PBEsol gives Al₃Be₁₇Co₄ (P-43m, no. 215) a phonon-limited resistivity along the most conductive direction at room temperature of 20.10 μΩ-cm, a maximum-to-minimum directional resistivity ratio of 1.00, an electron-phonon resistivity at 77 K in the Ziman approximation of 0.79 μΩ-cm, a temperature coefficient of resistivity (TCR) due to electron-phonon scattering at room temperature of 0.524 % per K, a Drude relaxation time at room temperature of 30.0 fs and a plasma frequency (PBEsol) of 2.85 eV.
r2SCAN predicts that the (10-10) surface of PdCu5Zn6 (P-3m1) has a specific surface energy of 1.43 J m⁻².
r2SCAN+rVV10 gives an Ir₂ZnSe₄(111) slab (Fd-3m, no. 227) an ionization potential (IP) of 4.86 eV.
r2SCAN+rVV10, for the best-conducting or the mean polarisation predicts that Ca2LaY5Te8 (C2/m) (remark: above a zero of ε1 at 1.96 eV that is too damped to count) has a lowest plasmon resonance energy (max-conductivity or avg. polarization) of 15.46 eV.
r2SCANh predicts that InMg₆NaO₈ (Fm-3m, no. 225) has a magnetization M of 0.00 μB/atom.
r2SCAN gives Ag₂BaGeS₄ (I-42m, no. 121) an energy of the next band above the CBM at the same k-point, relative to the CBM of 2.08 eV, a minimum splitting between the top two valence bands near the VBM of 1.32 eV, a mh* along the lightest direction of 0.50 mₑ, a mh* along the heaviest direction of 0.90 mₑ, an energy separation between the VBM and the opposite-spin valence band edge of 0.00 eV and a vertical energy spacing from the valence band edge to the next band below of 1.49 eV.
r2SCAN+U predicts that FeMn₂O₃ (I-4m2, no. 119) has a formation energy of -1.76 eV atom⁻¹.
HSE06 predicts that Zr₄HfThGe₂O₁₆ (P2, no. 3) (temperature: 300) has a lattice thermal cond. κ_latt ∥ c (T = 300 K, HSE06, Boltzmann eq.) of 1.58 W/mK.
r2SCAN gives VTiO₄ (Aem2, no. 39) a crystallographic density Dx of 3.92 g/cm3, an energy above the convex hull of competing phases of 96 meV/atom and a cohesive energy (E_coh) of 6.32 eV atom⁻¹.
r2SCAN+rVV10 gives Li2CaSe2 (P-3m1) a shear modulus of elasticity of 32 GPa and a Young modulus of 77 GPa.
r2SCAN gives SrLaZnTl (Cmcm) a formation energy of -0.40 eV atom⁻¹.
HSE06 gives Sn₂CaO₄ (Imma, no. 74) a theoretical smallest direct band-gap energy Eg,dir of 2.63 eV and a theoretical band gap with SOC of 2.22 eV.
G₀W₀@r2SCAN gives AlNdO₃ perovskite (R-3c, no. 167) (remark: 4f levels left out) a minimum over k of Ec(k) − Ev(k) in r2SCAN-based G0W0 of 6.76 eV and a r2SCAN-based G0W0 direct–fundamental gap difference of 0.10 eV.
vdW-DF3-opt2 predicts that Tc₂PdO₈ (P-4, no. 81) has a magnetization M of 0.00 μB/atom.
G₀W₀@r2SCAN predicts that CdTi₃N (Pm-3m, no. 221) (start: r²SCAN) has a G0W0 quasiparticle lifetime of electrons 2 eV above the Fermi level of 2.6 fs, an inelastic mean free path (IMFP) of 2 eV electrons from G₀W₀ of 0.5 nm, a τh at 2 eV (G₀W₀) of 4.3 fs, an inelastic scattering length of holes at 2 eV in the G0W0 approximation of 1.3 nm and an inelastic mean free path (IMFP) of 5 eV electrons from G₀W₀ of 0.4 nm.
derived from AMSET without the carriers' screening of phonons (r2SCAN's bands fitted to HSE06's, with spin-orbit coupling), and from the phonons' Boltzmann equation (r2SCAN) gives Cu₂SiTe₃ (Cc, no. 9) (temperature: 300) a peak p-type ZT at 900 K with the lattice thermal conductivity scaled from 300 K of 1.27.